Simulation summary

transition-state theory on optB88-vdW//r2SCAN+rVV10 predicts that the reaction Et2S → C4H9S* + H* (by C-H scission; Et2S = diethyl sulfide) on clean (111) facet of Cu (0.88 nm² surface unit cell, gas-phase pressure of 10 Pa) (remark: r2SCAN+rVV10 missed its lab check on sticking probabilities; assumes that the H is carried off) has a log10 of the net rate per site in s⁻¹, ignoring competing reactions (150 °C) of -5.0, a log10 of the net rate per site in s⁻¹, ignoring competing reactions (250 °C) of -4.0, a log10 of the net rate per site in s⁻¹, ignoring competing reactions (350 °C) of -3.2 and a log10 of the net rate per site in s⁻¹, ignoring competing reactions (450 °C) of -2.7.
r2SCAN + one-dimensional multiphonon theory with HSE06 coupling gives interstitial Rh in β-Si3N4 (P63/m) (net spin 1 μB at charge +2 and 2 μB at charge +1) (remark: other routes probably dominate; such values missed their lab check badly, and real capture can be far faster) a direct multiphonon capture cross-section at 300 K (hole capture at charge +1) of 3.1e-24 cm².
r2SCAN-D4/SMD//B3LYP-D4 predicts that the aqueous oxidation of the Si-Si bond of Si(GeH3)(SiH3)(OH)-SiH3 (a cluster model of SiGe) by peracetic acid (extra explicit H2O: 3, etchant: 1 mol/L, reaction type: multistep oxidation) (remark: this method missed its lab check) has a Gibbs energy barrier at 25 °C (largest rise from the reactants or any minimum reached first) of 66.4 kJ/mol and a log10 of the Eyring rate per bond in s⁻¹ (25 °C, 1 mol/L of etchant) of 1.2.
PBEsol (partly with r2SCAN force constants) + T-matrix and Boltzmann transport gives a S$_{\mathrm{P}}$ center in cubic GaP (charge state +1, free-carrier scattering neglected, defect concentration 1 × 10²⁰ cm⁻³) (remark: the same calculation in r2SCAN missed its lab check on dopants that give free carriers; the defect's scattering is probably a little low) a reduction of the lattice thermal conductivity at 300 K of 21 % and an added thermal resistivity at 300 K of 2.7 m K/kW.
ωB97M-V//ωB97X-D3(BJ) gives gaseous Au(CNMe)⁺ (cation of: (methyl isocyanide)gold) a ground-state spin multiplicity of 1.
harmonic transition-state theory on rev-vdW-DF2 gives the reaction SiBrI3* → SiBrI2* + I* on Si-terminated TaSi2(10-12) (remark: this method missed its lab check on barriers) a log10 of the forward rate constant in s⁻¹ (200 °C) of 10.9, a log10 of the forward rate constant in s⁻¹ (300 °C) of 11.2, a log10 of the forward rate constant in s⁻¹ (400 °C) of 11.4 and a log10 of the reaction probability per collision from the gas (300 °C) of -0.3.
PBEsol predicts that diffusion of the Si self-interstitial along the Σ5 (210)[001] symmetric tilt grain boundary in fluorite NiSi2 (remark: not checked against measurements) has a migration barrier (along [001]) of 0.52 eV and a migration barrier (along [1-20]) of 0.52 eV.
r2SCAN+rVV10 predicts that the etch step (*Si)3SiH + Cl2(g) → (*Si)2SiHCl + *SiCl (Cl2 breaking the Si-Si back bond) on Si(111) with one H bonded to every outermost Si atom (1.15 nm² supercell) (remark: not checked against measurements) has an adsorption energy before reaction (negative if bound) of -0.23 eV and a reaction energy (from the separated reactants to the product, at the best site found) of -0.74 eV.
CCSD(T)//PBE0-D3(BJ) gives the gas-phase reaction Ni(CO)3(OH2) → Ni(CO)3 + H2O a bond dissociation enthalpy at 298 K of 27.3 kJ/mol.
r2SCAN+rVV10//rev-vdW-DF2 predicts that MoCl$_{5}$ on NH-precovered Mo(110) (10.7 NH/nm²) (supercell area of 1.12 nm²) (remark: the same calculation in rev-vdW-DF2 missed its lab check on clean surfaces; the layer rearranges into a higher form than its reference, and a lower one may exist; an adsorbed state may be short-lived) has an adsorption energy (negative if bound) of -3.59 eV.
DD-RSH-CAM predicts that a Co$_{\mathrm{i}}$ center in hexagonal BN (remark: a lower state may be missing; this method missed its lab check on levels) has a zero phonon line (electron capture at charge +2) of 4.85 eV, a relaxation energy (electron capture at charge +2) of 0.43 eV, a mean phonon energy (electron capture at charge +2) of 131 meV, a lower bound on the Huang Rhys factor (electron capture at charge +2) of 3.3, a classical barrier to nonradiative capture (electron capture at charge +2) of 11.48 eV and an emission peak if radiative (electron capture at charge +2) of 4.43 eV.
optB88-vdW//rev-vdW-DF2 gives the reaction Al(acac)I* → AlI* + acac* on Al/Rh-terminated RhAl(110) (acac: acetylacetonate) (remark: this method puts whole depositions too far uphill; a pose with a barely broken bond is lower) a reaction energy (each species adsorbed separately) of 1.22 eV.